Simulation summary

hybrid DFT (HSE06) run on Hf3GeO8 (P2/m), Zr atom occupying a Hf lattice site (site 1 of 2), 1 out of 6 finished: cell length a = 4.723 Å, b lattice parameter = 3.158 Å, length of lattice vector c = 9.476 Å, ⟨d⟩ from the doped site to its 6 NNs = 2.087 Å, ΔV/V (per-atom volumes) = 0.195 %
DFT (r2SCAN) run on PtY2Si3 (P6/mmm) finished: cell length a = 8.099 Å, length of lattice vector c = 4.117 Å
DFT (r2SCAN) run on alpha-AuTi finished: cell length a = 3.325 Å, length of lattice vector c = 6.088 Å [experiment: a = 3.33 Å (TiCu type (B11), room-temperature phase)]
DFT (r2SCAN) run on Al2In3P5 (C2/m), Cd atom occupying an Al lattice site, 1 out of 6 finished: cell length a = 12.54 Å, b lattice parameter = 3.784 Å, length of lattice vector c = 9.290 Å, ⟨d⟩ from the doped site to its 6 NNs = 2.739 Å, ΔV/V (per-atom volumes) = 1.425 %